Computed values

crystal; symmetry; method; energy separation between the CBM and the opposite-spin conduction band edge [eV]; energy separation to the next conduction band at the CBM [eV]; minimum splitting between the top two valence bands near the VBM [eV]; hole effective mass in the lightest direction [m0]; largest principal effective mass of holes [m0]; splitting between the spin-up and spin-down valence band maxima [eV]; measured
Ti3SnO8; Immm, #71; a calculation of effective masses (r2SCAN on HSE06's structure, without spin-orbit coupling); 0.00; 0.57; 0.51; 1.62; 2.66; 0.00; -
KNbSI4; C2; a calculation of effective masses (r2SCAN on HSE06's structure, without spin-orbit coupling); 0.00; 0.59; 0.17; 0.66; 28.52; 0.00; -
WZ GaAs; -; a calculation of effective masses (r2SCAN on HSE06's structure, without spin-orbit coupling); 0.00; 0.13; 0.00; 0.48; 0.80; 0.00; GaAs (F-43m): hole mass 0.45 m_e (300 K)
Mg3MoO6; R-3; a calculation of effective masses (r2SCAN on HSE06's structure, without spin-orbit coupling); 0.00; 0.07; 0.11; 5.79; 7.56; 0.00; -
Ba2HfO4; I4/mmm, #139; a calculation of effective masses (r2SCAN on HSE06's structure, without spin-orbit coupling); 0.00; 0.24; 0.24; 0.93; 3.39; 0.00; -
Ba7W4O19; C2/m; a calculation of effective masses (r2SCAN on HSE06's structure, without spin-orbit coupling); 0.00; 0.12; 0.00; 6.35; 27.99; 0.00; -
FeSi-type RuGe; -; a calculation of effective masses (r2SCAN on HSE06's structure, without spin-orbit coupling); 0.00; 0.50; 0.15; 2.01; 2.01; 0.00; -
ZrNbO4F; Pmma, #51; a calculation of effective masses (r2SCAN on HSE06's structure, without spin-orbit coupling); 0.00; 0.92; 0.08; 1.54; 47; 0.00; -
CsNbOBr4; C2, #5; a calculation of effective masses (r2SCAN on HSE06's structure, without spin-orbit coupling); 0.00; 1.16; 0.06; 3.19; 11.1; 0.00; -
Hf3SnO8; P1, #1; a calculation of effective masses (r2SCAN on HSE06's structure, without spin-orbit coupling); 0.00; 1.03; 0.06; 1.44; 21.72; 0.00; -
AlSe; R3m, #160; a calculation of effective masses (r2SCAN on HSE06+D3's structure, without spin-orbit coupling); 0.00; 1.58; 1.40; 0.19; 2.66; 0.00; -
α-BiNbO4; -; a calculation of effective masses (r2SCAN on HSE06's structure, without spin-orbit coupling); 0.00; 0.30; 0.00; 2.57; 5.92; 0.00; -
AlSb; -; a calculation of effective masses (r2SCAN on HSE06's structure, without spin-orbit coupling); 0.00; 0.41; 0.00; 0.39; 0.39; 0.00; hole mass 0.4 m_e
ordered Mg0.75Zn0.25S; P-43m, #215; a calculation of effective masses (r2SCAN on HSE06's structure, without spin-orbit coupling); 0.00; 0.62; 0.00; 1.37; 1.37; 0.00; -
ordered Ga0.75Al0.25N; Pm, #6; a calculation of effective masses (r2SCAN on HSE06's structure, without spin-orbit coupling); 0.00; 2.38; 0.01; 1.14; 2.08; 0.00; -
Ca3MoO6; R-3, #148; a calculation of effective masses (r2SCAN on HSE06's structure, without spin-orbit coupling); 0.00; 0.19; 0.01; 4.91; 6.91; 0.00; -
Na4P2S6; C2/m; a calculation of effective masses (r2SCAN on HSE06's structure, without spin-orbit coupling); 0.00; 0.79; 0.20; 0.78; 7.97; 0.00; -
ordered Mg0.5Cd0.5Se; P-4m2, #115; a calculation of effective masses (r2SCAN on HSE06's structure, without spin-orbit coupling); 0.00; 1.75; 0.00; 0.96; 1.17; 0.00; -
alpha-Sr3(PO4)2; R-3m, #166; a calculation of effective masses (r2SCAN on HSE06's structure, without spin-orbit coupling); 0.00; 0.58; 0.00; 1.72; 4.94; 0.00; -
Zn3BeS4; R3m, #160; a calculation of effective masses (r2SCAN on HSE06's structure, without spin-orbit coupling); 0.00; 1.10; 0.00; 0.59; 2.87; 0.00; -
wurtzite LiCl; -; a calculation of effective masses (r2SCAN on HSE06's structure, without spin-orbit coupling); 0.00; 2.30; 0.00; 1.17; 4.41; 0.00; -
MgGa2SnN4; Pmn2_1, #31; a calculation of effective masses (r2SCAN on HSE06's structure, without spin-orbit coupling); 0.00; 2.52; 0.00; 0.98; 2.19; 0.00; -
ordered Mg0.25Hg0.5Cd0.25Se; I-42m, #121; a calculation of effective masses (r2SCAN on HSE06's structure, without spin-orbit coupling); 0.00; 2.98; 0.00; 0.76; 0.84; 0.00; -
zinc-blende Ge0.5Si0.5; -; a calculation of effective masses (r2SCAN on HSE06's structure, without spin-orbit coupling); 0.00; 0.74; 0.00; 0.26; 0.26; 0.00; -